Simulation summary

- splitting of adsorbed H2 into 2 adsorbed hydrogen atoms on the ruthenium (0001) surface carrying 5.9 C2H5 species per square nanometer, periodic surface cell of 1.02 square nanometres: harmonic transition-state theory on optB88-vdW//rev-vdW-DF2 (remark: the same calculation in rev-vdW-DF2 missed its lab check on clean surfaces' barriers; any barrier to entering the layer is left out; no saddle, as the path falls straight to the products) log10(reaction probability per collision from the gas) at 300 °C, site blocking by the layer ignored -0.7
- Ti-site co-substituted BaTiO3 perovskite (1 Ga + 1 Ta, 8-f.u. cell), lowest-energy config. found, zero-stress cell, s.g. Cm, pc axes a ≤ b ≤ c, monodomain, const. strain, 0 K: PBEsol (remark: the same calculation in r2SCAN+rVV10 missed its lab check; the cell is polar, so this may be a frozen ferroelectric's response) mean static dielectric constant ε0 61.6, static dielectric tensor component εaa 72.8, static κ along the b axis 72.8, static permittivity εc 39.2
- B_Si associated with H near the interface between SiO2 and Si(001), model 2, 8.0 angstroms inside the silicon from interface 1: HSE06 (remark: one site in one model; one charge is only metastable; the passivant doesn't stay bonded at the defect; its depth differs with its charge; this method missed its lab check) defect level (0/-2) above EV of silicon 1.35 eV, defect level (-1/-2) above EV of silicon 1.35 eV
- clean (110) facet of RuAl, ordered monolayer of the thiol C12H23F3S (R-SH → RS* + ½ H2, R = 12,12,12-trifluorododecyl): rev-vdW-DF2 (remark: this kind of calculation missed its lab check; r2SCAN+rVV10's magnetism here may be an artefact) energetically most favourable coverage on a per-molecule basis, of 3.19 and 3.99 3.99 molecules/nm²
- amorphous In-Ga oxide (In:Ga = 1:2), In atom (with a share of the trapped electrons; neighbours O at 2.11, 2.12, 2.24 and 2.24 Å; nearest metal Ga at 2.64 Å; 1.62 Å from the defect) at an O vacancy (charge 0; the missing O was bonded to 2 In and 1 Ga; nearest metals In at 1.6 Å, Ga at 1.8 Å, In at 2.7 Å, Ga at 3.0 Å and Ga at 3.3 Å): HSE06 ΔSCF on r2SCAN geometries (remark: not checked against measurements; a learned potential made the glass) EB(In 3d) − ⟨EB(In 3d, defect-free film)⟩ -0.41 eV
- [Sb(H3SiO4)(OH)5]⁻ in aqueous solution, octahedral, singlet, ligand bound by 1 O, protonated at O ×3; ligand, in any protonation state: silicate: B3LYP-D4/C-PCM with 12 explicit outer waters average Sb–O(ligand) bond length 2.036 Å, Sb–O(H) bond length (avg.) 2.018 Å, hydrogen-bond number NHB (donor: solute, acceptor: outer waters) 7, number of H-bonds accepted from outer-shell waters 9
- an extra Ta atom in amorphous TiN, relaxed from the largest voids, mean over sites: PBEsol on r2SCAN geometries (remark: not checked against measurements; a learned potential made the glass; an estimate, as the glass settled further at some sites) heat of solution relative to bulk Ta -0.34 eV
- 4H-silicon carbide, V_Si-P_Si complex, hk configuration on the Si sublattice, M = 3 μB (q = 0) and 2 μB (q = -1), metastable geometry in the 0 charge state: HSE06 (remark: such barriers missed their lab check, and real ones can be far lower) Marcus barrier for conduction-band electron capture by the 0 charge state 1.20 eV, classical barrier for hole capture at charge state -1 (configuration-coordinate diagram) 1.80 eV, Marcus-theory energy barrier to hole capture, initial charge -1 1.73 eV
- second TS of F⁻-induced Si–O bond scission in aqueous Si(OH)F2-OSiH3 (a molecular model of SiO2), 4 further explicit waters, etchant at 1 mol/L, associative path; at this point: Si-O forms: B3LYP-D4/C-PCM d(Si–O) for the bond to the leaving group 1.668 Å, modulus of the imaginary frequency ωi 58 cm⁻¹, d(Si–O) of the forming bond 2.705 Å, angle of the bond being formed to the leaving-group bond 175 °
- glassy ZrO2, reaction Zr-O + CH3OH → Zr-OCH3 + H-O of one molecule with one Zr-O bond, at one 2.18 Å bond picked for a low product, with the attacked Zr bonded to 6 O, and the leaving O to 4 Zr at angles of 100°, 103° and 106° to the bond, in the product: r2SCAN+rVV10 (remark: a learned potential made the glass; other bonds change too; the attacked bond doesn't fully break) Bader atomic charge Q of the attacked zirconium centre 2.64 e, net Bader charge on the departing O -1.37 e, Bader charge q of the O from the incoming molecule -1.22 e, atoms-in-molecules (AIM) net charge of the transferred hydrogen 0.67 e
- reaction Ir(EtCp)(cod)* → Ir(cyclo[C(CHCH3)CHCHCHCH])(cod)* + H* on Ir(211) precovered with 1.1 (EtCp) per nm², 1.82 nm² cell, cod: 1,5-cyclooctadiene: RPBE//rev-vdW-DF2 (remark: the layer rearranges into a higher form than its reference, and a lower one may exist; the search may have missed a lower arrangement of the layer; any barrier to entering the layer is left out) apparent activation energy relative to the gas-phase reactant 1.18 eV
- hydroxylated m-HfO2(-111) with 2.3 terminal and 2.3 bridging OH groups per nm², gain peak (mostly the scissor of CH2 bonded to Al and C) in the infrared difference spectrum (after less before, reacting groups only, field normal to the surface, 20 cm-1 line width) of the step O-H* + AlEt3 → O-AlEt2* + C2H6, slab model with a cell area of 1.3 nm²: r2SCAN+rVV10 (remark: not checked against measurements; the product may have lower forms) ΔIIR gained per cell (equal-height single line) 4.7 km/mol